First-principles data

Within RPBE on rescaled r2SCAN geometries, a free-standing 1.11 nm thick (111) film of Ir (Fm-3m) (thickness: 5 atomic layers, top-side adsorbate: ordered H at 7.8 atoms/nm², temperature: 300 K, transport direction: [1-21]) (remark: not checked against measurements) is found to have a ballistic conductance normalised to width of 21.1 G₀/nm, a ballistic conductance per unit area of 1.46 ×10¹⁵ S/m², a conductance per unit cross section relative to bulk in the ballistic limit of 0.739, a ratio of electrical conductivity to that of the bulk for a common constant relaxation time of 0.567 and a fraction of the adsorbate-free film's ballistic conductance along the same lattice direction of 0.844.